{"compound": "bare NiAl(110)", "system": "surface Al atom (bonded to 6 Ni and 2 Al, and to O of the adsorbate; 0.2 Å above the adsorbate-free surface's top heavy atom) beside intact adsorbed Si(OEt)4, coverage 1.08 per nm²", "method": "r²SCAN ΔSCF on r²SCAN+rVV10 geometries", "remark": "its lab check passed, but had no case like this; partly dissociated, with a bond stretched by over 18%; its calibration, in a metal, may not carry over", "Al 2p3/2 core-electron binding energy (CEBE) from E_F on a scale anchored to one measured line [eV]": 72.88}
{"compound": "OH-terminated amorphous Al2O3 (7.2 OH nm⁻²)", "system": "surface Al atom (bonded to 5 O, and to O of the adsorbate; 2.0 Å below the adsorbate-free surface's top heavy atom) beside intact adsorbed SiMe3(OH), coverage 0.90 per nm²", "method": "r²SCAN ΔSCF on r²SCAN+rVV10 geometries", "remark": "its lab check passed, but had no case like this; one small patch, and a learned potential made the glass; the surface is metastable, as it has a lower form; its calibration, in a metal, may not carry over", "E_B(Al 2p3/2) (adsorbate-free surface E_vac = 0, calibrated to one experimental line) [eV]": 79.99}
{"compound": "pristine AlN(10-10)", "system": "surface Al atom (bonded to 3 N, and to C of the adsorbate; 0.1 Å above the adsorbate-free surface's top heavy atom; one of 2 alike) beside reacted InMe3 (split into CH3In (on N) and 2 × CH3 (on Al)), coverage 1.08 per nm²", "method": "HSE06 ΔSCF on r²SCAN+rVV10 geometries", "remark": "its lab check passed, but had no case like this; its calibration, in a metal, may not carry over; other products may be lower", "E_B(Al 2p3/2) (adsorbate-free surface E_vac = 0, calibrated to one experimental line) [eV]": 77.44}
{"compound": "bare RuAl(110)", "system": "surface Al atom (bonded to 6 Ru and 3 Al, and to Cl of the adsorbate; level with the adsorbate-free surface's top heavy atom; one of 2 alike) beside reacted WCl5 (split into Cl3W (on Al and Ru) and 2 × Cl (on Al and Ru)), coverage 1.00 per nm²", "method": "r²SCAN ΔSCF on r²SCAN+rVV10 geometries", "remark": "its lab check passed, but had no case like this; its calibration, in a metal, may not carry over; other products may be lower", "Al 2p3/2 core-electron binding energy (CEBE) from E_F on a scale anchored to one measured line [eV]": 72.25}